DFT results

Compound  Symmetry  Theory  Result
SrKB12  Fm-3m  DFT (r2SCAN)  absorptive part of the interband relative permittivity at 3 eV 5.2; absorptive part of the interband relative permittivity at 5 eV 5.5
Pd4Li15  I-43d  DFT (r2SCAN)  absorptive part of the interband relative permittivity at 3 eV 5.6; absorptive part of the interband relative permittivity at 5 eV 1.7
AlIn2Ag  R3m  DFT (r2SCAN)  absorptive part of the interband relative permittivity at 0.5 eV 140; absorptive part of the interband relative permittivity at 0.75 eV 88; absorptive part of the interband relative permittivity at 1 eV 56; absorptive part of the interband relative permittivity at 1.25 eV 40; absorptive part of the interband relative permittivity at 1.5 eV 35; absorptive part of the interband relative permittivity at 2 eV 30
Tl4LaCa3  R-3m  DFT (r2SCAN)  absorptive part of the interband relative permittivity at 3 eV 7.4; absorptive part of the interband relative permittivity at 5 eV 6.5
Cu3ScY  Cmcm  DFT (r2SCAN)  absorptive part of the interband relative permittivity at 0.5 eV 105; absorptive part of the interband relative permittivity at 0.75 eV 71; absorptive part of the interband relative permittivity at 1 eV 51; absorptive part of the interband relative permittivity at 1.25 eV 31; absorptive part of the interband relative permittivity at 1.5 eV 19; absorptive part of the interband relative permittivity at 2 eV 8.6
Al5Ba3  P6_3/mmc  DFT (r2SCAN)  absorptive part of the interband relative permittivity at 0.5 eV 34; absorptive part of the interband relative permittivity at 0.75 eV 43; absorptive part of the interband relative permittivity at 1 eV 30; absorptive part of the interband relative permittivity at 1.25 eV 21; absorptive part of the interband relative permittivity at 1.5 eV 22; absorptive part of the interband relative permittivity at 2 eV 19
Sn6Ru4Y  I-42m  DFT (r2SCAN)  absorptive part of the interband relative permittivity at 0.5 eV 24; absorptive part of the interband relative permittivity at 0.75 eV 11; absorptive part of the interband relative permittivity at 1 eV 14; absorptive part of the interband relative permittivity at 1.25 eV 19; absorptive part of the interband relative permittivity at 1.5 eV 18; absorptive part of the interband relative permittivity at 2 eV 14
RuZr4N2  Cmcm  DFT (r2SCAN)  absorptive part of the interband relative permittivity at 3 eV 13; absorptive part of the interband relative permittivity at 5 eV 11
Al3PtIr2Zr3  P-62m  DFT (r2SCAN)  absorptive part of the interband relative permittivity at 0.5 eV 50; absorptive part of the interband relative permittivity at 0.75 eV 25; absorptive part of the interband relative permittivity at 1 eV 19; absorptive part of the interband relative permittivity at 1.25 eV 23; absorptive part of the interband relative permittivity at 1.5 eV 26; absorptive part of the interband relative permittivity at 2 eV 29
Pt2CoTi3  P4/mmm  DFT (r2SCAN)  absorptive part of the interband relative permittivity at 0.5 eV 55; absorptive part of the interband relative permittivity at 0.75 eV 57; absorptive part of the interband relative permittivity at 1 eV 52; absorptive part of the interband relative permittivity at 1.25 eV 42; absorptive part of the interband relative permittivity at 1.5 eV 29; absorptive part of the interband relative permittivity at 2 eV 20
Al6GaZn8  P-3  DFT (r2SCAN)  absorptive part of the interband relative permittivity at 3 eV 8.1; absorptive part of the interband relative permittivity at 5 eV 1.6
SnIn2  R-3m  DFT (r2SCAN)  absorptive part of the interband relative permittivity at 3 eV 5.5; absorptive part of the interband relative permittivity at 5 eV 1.6
Cu3AgAl2  C2/c  DFT (r2SCAN)  absorptive part of the interband relative permittivity at 3 eV 11; absorptive part of the interband relative permittivity at 5 eV 6.7
SrIn2Sn  P21/m  DFT (r2SCAN)  absorptive part of the interband relative permittivity at 3 eV 16; absorptive part of the interband relative permittivity at 5 eV 4.2
HgAs2  C2/m  r²SCAN+rVV10  absorptive part of the interband relative permittivity at 3 eV 13; absorptive part of the interband relative permittivity at 5 eV 12
Ca2Ni4SnAs3  P-4m2  DFT (r2SCAN)  absorptive part of the interband relative permittivity at 0.5 eV 59; absorptive part of the interband relative permittivity at 0.75 eV 33; absorptive part of the interband relative permittivity at 1 eV 23; absorptive part of the interband relative permittivity at 1.25 eV 21; absorptive part of the interband relative permittivity at 1.5 eV 13; absorptive part of the interband relative permittivity at 2 eV 9.2
Ga2PtRhLa  P4/nmm  DFT (r2SCAN)  absorptive part of the interband relative permittivity at 3 eV 9.9; absorptive part of the interband relative permittivity at 5 eV 7.0
Rh3Ba2Ge  R-3m  DFT (r2SCAN)  absorptive part of the interband relative permittivity at 0.5 eV 30; absorptive part of the interband relative permittivity at 0.75 eV 28; absorptive part of the interband relative permittivity at 1 eV 24; absorptive part of the interband relative permittivity at 1.25 eV 22; absorptive part of the interband relative permittivity at 1.5 eV 34; absorptive part of the interband relative permittivity at 2 eV 20
Sn4V6YGe2  P6/mmm  DFT (r2SCAN)  absorptive part of the interband relative permittivity at 3 eV 16; absorptive part of the interband relative permittivity at 5 eV 14
half-Heusler BiPtEr  -  DFT (r2SCAN)  absorptive part of the interband relative permittivity at 3 eV 16; absorptive part of the interband relative permittivity at 5 eV 10
Hf5Sc  Cm  DFT (r2SCAN)  absorptive part of the interband relative permittivity at 0.5 eV 31; absorptive part of the interband relative permittivity at 0.75 eV 42; absorptive part of the interband relative permittivity at 1 eV 40; absorptive part of the interband relative permittivity at 1.25 eV 29; absorptive part of the interband relative permittivity at 1.5 eV 22; absorptive part of the interband relative permittivity at 2 eV 22
Y6MgAl5  Cmmm  DFT (r2SCAN)  absorptive part of the interband relative permittivity at 0.5 eV 10; absorptive part of the interband relative permittivity at 0.75 eV 7.8; absorptive part of the interband relative permittivity at 1 eV 13; absorptive part of the interband relative permittivity at 1.25 eV 26; absorptive part of the interband relative permittivity at 1.5 eV 39; absorptive part of the interband relative permittivity at 2 eV 29
NbTa2Ti  P4/mmm  DFT (r2SCAN)  absorptive part of the interband relative permittivity at 3 eV 17; absorptive part of the interband relative permittivity at 5 eV 17
CaLa2Ir2  P4/mbm  DFT (r2SCAN)  absorptive part of the interband relative permittivity at 0.5 eV 54; absorptive part of the interband relative permittivity at 0.75 eV 41; absorptive part of the interband relative permittivity at 1 eV 28; absorptive part of the interband relative permittivity at 1.25 eV 33; absorptive part of the interband relative permittivity at 1.5 eV 38; absorptive part of the interband relative permittivity at 2 eV 22